V$_{6}$GeSb (space group Pm$\bar{3}$), Zn-on-Ge substitution (Zn$_{Ge}$), 1 in 4 by PBEsol → substitutional energy 2.02 eV
Li$_{2}$MgIr (space group P$\bar{4}$3m), Ca-on-Mg substitution (Ca$_{Mg}$) (next to 4 Ir, 4 Li and 6 Mg), 1 in 8 by HSE06 → substitutional energy 0.62 eV
NaIn$_{2}$GaF$_{6}$ (space group Fm$\bar{3}$m), Al-on-Ga substitution (Al$_{Ga}$), 1 in 4 by r2SCAN+rVV10 → substitutional energy -3.65 eV
InSnSb$_{2}$ (space group R$\bar{3}$m), Mg-on-In substitution (Mg$_{In}$), 1 in 7 by PET-MAD-S 1.6 (machine-learned potential) → substitutional energy -0.31 eV